Compound	Symmetry	Case	Theory	Remark	Smallest-magnitude principal value of the ²⁷Al hyperfine tensor [MHz]	²⁷Al principal hyperfine constant Aii (middle in magnitude) [MHz]	Principal ²⁷Al hyperfine coupling of largest magnitude [MHz]
aluminum nitride	-	complex formed by an Al-site vacancy and a Si atom occupying an Al lattice site, charge -1, spin 1/2, about C1 symmetry, nucleus: Al with 4 N at 1.86 to 1.89 Å, 1.88 Å from the atom with the most spin	hybrid DFT (HSE06)	the isotropic part lacks core polarization	-23.2	-27.0	-27.5
α-alumina	R-3c, #167	complex formed by a Cu interstitial and a C atom occupying an O lattice site, charge +1, spin 1, about C1 symmetry, nucleus: Al with 5 O at 1.83 to 2.03 Å and 1 C at 2.11 Å, 2.11 Å from the atom with the most spin	hybrid DFT (HSE06)	the isotropic part lacks core polarization	36.9	37.3	54.0